{"formula": "trigonal Te(10-10)/monoclinic InTaO4(110) interface", "xc": "r²SCAN+rVV10", "work of separation (WoS) [J/m2]": 0.388, "shortest film–substrate distance [Å]": 2.73, "potential step due to the interface dipole [eV]": -0.615}
{"formula": "orthorhombic V3B4(001)/perovskite GdScO3(001) interface", "xc": "r²SCAN+rVV10", "remark": "this method failed a lab check: work of separation", "work of separation (WoS) [J/m2]": 2.33}
{"formula": "monoclinic SrNb2O6(010)/orthorhombic NdRhO3(100) interface", "xc": "r²SCAN+rVV10", "work of separation (WoS) [J/m2]": 2.04, "shortest film–substrate distance [Å]": 1.94, "potential step due to the interface dipole [eV]": -0.00852}
{"formula": "cubic V3Sb(110)/orthorhombic NiSi(001) interface", "xc": "r²SCAN+rVV10", "work of separation (WoS) [J/m2]": 5.01, "shortest film–substrate distance [Å]": 2.35, "CPD [eV]": -0.792}